First-principles data

Compound, Case, Functional, Remark, Result
"Si(100)-(2×1), with one F on each dimer atom", "etch step F2(g) → F (on a further Si and a further Si) + F (on a further Si), with the surface's Si-Si parted (the first reaction of F2 near the Ge-Si back bond of (*Si)GeF3; once the site has reacted with 2 F2; Ge in place of the reacting Si atom), 1.18 nm² cell", r2SCAN+rVV10, -, ZPVE correction to the adsorption energy before reaction 0.02 eV; ZPE(product) − ZPE(separated reactants) 0.06 eV
α-cristobalite SiO2(101) with 4.9 single silanols per nm², "etch step (*O)3Si(SH) + HCl(g) → (*O)3SiCl + H2S(g) (HCl replacing SH), 1.63 nm² cell", r2SCAN+rVV10, -, "change in zero-point energy upon adsorption, before reaction 0.04 eV; ZPE(separated products) − ZPE(separated reactants) 0.00 eV"
"(010) surface of fluorinated β-Ga₂O₃, 11.6 F atoms/nm²", "ligand transfer F* + CCl4 → Cl* + CFCl3, which hands Cl to a top Ga atom (originally bonded to 3 F and 2 O), cell area 1.37 nm²", r2SCAN+rVV10, "the surface is metastable, as it has a lower form", ZPVE correction to the adsorption energy before reaction 0.02 eV
hydroxylated monoclinic ZrO₂(-111) surface with a bridging OH density of 4.5 nm⁻², "reaction O-H* + Zr(NEtMe)4 → O-Zr(NEtMe)3* + HNEtMe (first ligand exchange), surface supercell of 1.33 nm²", r2SCAN+rVV10, -, "change in zero-point energy on adsorption, before reaction 0.02 eV; change in zero-point energy from the separated reactants to the separated products 0.02 eV"
bare NiO(100), "etch step CF4(g) → CF3 (on 1 Ni and 1 O) + F (on 1 Ni) (CF4 breaking its C-F bond), 1.38 nm² cell", r2SCAN+rVV10, no Hubbard U, ZPVE correction to the adsorption energy before reaction 0.02 eV; ZPE(product) − ZPE(separated reactants) 0.01 eV
otherwise Cl-covered Si(001)-2×1, "reaction GeCl2(g) → GeCl2* (addition to dangling bonds; the Ge atom bridges the two sites) at the two atoms of one dimer (bare Ge and bare Ge), 2.36 nm² cell", r2SCAN+rVV10, one of the step's bonds has already formed, "change in zero-point energy on adsorption, before reaction 0.03 eV"
"CoSi₂(111) (clean, Si-Co-Si termination)", "etch step CH3Cl(g) → CH3 (on 1 Si) + Cl (on 1 Si) (CH3Cl breaking its C-Cl bond), cell area 1.10 nm²", r2SCAN+rVV10, -, ZPVE correction to the adsorption energy before reaction 0.03 eV; ZPE(product) − ZPE(separated reactants) 0.01 eV
adsorbate-free amorphous HfO₂, "reaction HfCl4 → HfCl3* + Cl* (dissociative adsorption), simulation cell of area 1.19 nm²", r2SCAN+rVV10, includes a rearrangement of the surface; one patch of a glass that a learned potential made, ZPE contribution to the adsorption energy of the intact reactant 0.03 eV